DFT results

Compound, Case, Theory, Remark, Result
clean Si(001)-(2×1) surface with Sb as the topmost atomic layer, "neutral Ga atom on Si's site, 2.36 nm² cell", HSE06-D3(BJ)//r2SCAN+rVV10, r2SCAN+rVV10 missed its lab check; its electronic state is in doubt, "segregation energy from the ninth to the second atomic layer, negative if favourable -0.43 eV; ΔE(9→3) between dimer rows, negative when favorable -0.24 eV; ΔE(9→4) between dimer rows, negative when favorable -0.14 eV; fourth-layer segregation energy under a dimer row, referenced to the ninth layer, negative if favourable 0.03 eV; segregation energy to the 6th atomic layer from the 9th (negative = energetically favored) -0.03 eV"
clean Si(001)-(2×1) surface with Sb as the topmost atomic layer, "neutral Ge atom on Si's site, 2.36 nm² cell", r2SCAN+rVV10, this method missed its lab check, "segregation energy from the ninth to the second atomic layer, negative if favourable -0.05 eV; ΔE(9→3) between dimer rows, negative when favorable -0.03 eV; ΔE(9→4) between dimer rows, negative when favorable -0.03 eV; fourth-layer segregation energy under a dimer row, referenced to the ninth layer, negative if favourable 0.02 eV; segregation energy to the 6th atomic layer from the 9th (negative = energetically favored) 0.00 eV"
"clean Si(001)-2×1, with its top layer of P", "neutral Sn atom on Si's site, 2.36 nm² cell", RPBE//r2SCAN+rVV10, r2SCAN+rVV10 missed its lab check, segregation energy from the ninth atomic layer to the second atomic layer (negative if favourable) -0.57 eV; segregation energy from the ninth atomic layer to the third atomic layer (between the dimer rows) (negative if favourable) -0.48 eV; segregation energy from the ninth atomic layer to the fourth atomic layer (between the dimer rows) (negative if favourable) -0.33 eV; segregation energy from the ninth atomic layer to the fourth atomic layer (under a dimer row) (negative if favourable) 0.26 eV; segregation energy from the ninth atomic layer to the sixth atomic layer (negative if favourable) -0.02 eV
H-covered diamond(001)-2×1, "neutral P atom on C's site, 1.01 nm² cell", rev-vdW-DF2//r2SCAN+rVV10, r2SCAN+rVV10 missed its lab check; a carrier lies partly on the slab's underside; its electronic state is in doubt, "segregation energy from the ninth to the second atomic layer, negative if favourable -2.08 eV; ΔE(9→3) between dimer rows, negative when favorable -1.52 eV; E_seg, 9th → 3rd layer, under a dimer row (negative if favorable) 0.21 eV; ΔE(9→4) between dimer rows, negative when favorable -0.83 eV; fourth-layer segregation energy under a dimer row, referenced to the ninth layer, negative if favourable 0.42 eV; segregation energy to the 6th atomic layer from the 9th (negative = energetically favored) -0.04 eV"
clean Si(001)-(2×1) surface with Sb as the topmost atomic layer, "neutral Al atom on Si's site, 2.36 nm² cell", rev-vdW-DF2//r2SCAN+rVV10, r2SCAN+rVV10 missed its lab check, "segregation energy from the ninth to the second atomic layer, negative if favourable -0.46 eV; ΔE(9→3) between dimer rows, negative when favorable -0.32 eV; ΔE(9→4) between dimer rows, negative when favorable -0.19 eV; fourth-layer segregation energy under a dimer row, referenced to the ninth layer, negative if favourable 0.12 eV; segregation energy to the 6th atomic layer from the 9th (negative = energetically favored) -0.01 eV"
clean Si(001)-(2×1) surface with Sb as the topmost atomic layer, "neutral C atom on Si's site, 2.36 nm² cell", rev-vdW-DF2//r2SCAN+rVV10, r2SCAN+rVV10 missed its lab check; includes a rearrangement of the surface, "segregation energy from the ninth to the second atomic layer, negative if favourable -0.01 eV"
clean Si(001)-(2×1) surface with As as the topmost atomic layer, "neutral C atom on Si's site, 2.36 nm² cell", RPBE//r2SCAN+rVV10, r2SCAN+rVV10 missed its lab check, "segregation energy from the ninth to the second atomic layer, negative if favourable 0.54 eV; ΔE(9→3) between dimer rows, negative when favorable 0.54 eV; E_seg, 9th → 3rd layer, under a dimer row (negative if favorable) -0.83 eV; ΔE(9→4) between dimer rows, negative when favorable 0.34 eV; fourth-layer segregation energy under a dimer row, referenced to the ninth layer, negative if favourable -0.50 eV; segregation energy to the 6th atomic layer from the 9th (negative = energetically favored) -0.03 eV"
Cl-covered Si(001)-2×1, "neutral S atom on Si's site, 2.36 nm² cell", HSE06-D3(BJ)//r2SCAN+rVV10, r2SCAN+rVV10 missed its lab check; its electronic state is in doubt; the dopant has lost some of that site's bonds, "segregation energy from the ninth to the second atomic layer, negative if favourable -0.47 eV"